VO3(OH)²⁻ (aq), tetrahedral, spin multiplicity 1 by B3LYP-D4/C-PCM with 12 explicit outer waters -> mean distance from vanadium to its oxo oxygen atoms 1.682 angstrom, average V–O distance to the hydroxo ligands 1.833 angstrom, avg. no. of H-bonds donated to outer H₂O 1, average number of solute–outer water hydrogen bonds with the solute as acceptor 8.7
aqueous [VO2(H2O)4]⁺, octahedral, singlet by B3LYP-D4/C-PCM with 12 explicit outer waters -> mean distance from vanadium to its oxo oxygen atoms 1.616 angstrom, mean V–O(water) bond distance 2.138 angstrom, avg. no. of H-bonds donated to outer H₂O 8, average number of solute–outer water hydrogen bonds with the solute as acceptor 3.7